Calculations on BaPo (space group Fm-3m) with G0W0 from r2SCAN yield a calculated band gap by G0W0 of 2.75 eV.